Within r2SCAN, Sc₃Se₂S in Immm is found to have an average volume of scandium atoms by Bader partitioning of 11.3 Å³, an average volume of selenium atoms by Bader partitioning of 28.9 Å³ and an average volume of sulfur atoms by Bader partitioning of 25.4 Å³. Within r²SCAN+rVV10, C₈H₂CrN₂O₅ in C2/c is found to have a ⟨q_Bader⟩(Cr) of 1.28 e, a ⟨q_Bader⟩(C) of 0.93 e, a ⟨q_Bader⟩(O) of -1.20 e, a ⟨q_Bader⟩(N) of -1.53 e and a ⟨q_Bader⟩(H) of 0.17 e. Within r2SCAN, Fe₂NbSn in Fm-3m is found to have an unscreened plasma frequency of 3.61 eV, a root mean square (RMS) electron velocity on the Fermi surface of 4.39 ×10⁵ m/s and a product of resistivity and mean free path of 17.7 ×10⁻¹⁶ Ω m². Within r2SCAN, AgAsO4 in C2/c is found to have an electron DOS effective mass of 5.8 m_e, an effective DOS Nc (T = 300 K) of 3.5e+20 per cm³, an energy separation between the two lowest conduction bands of 0.06 eV, a hole eff. mass of 3.9 m_e, an effective hole mass for density of states calculations of 5.5 m_e and an effective density of states at the valence band edge at 300 K of 3.3e+20 per cm³.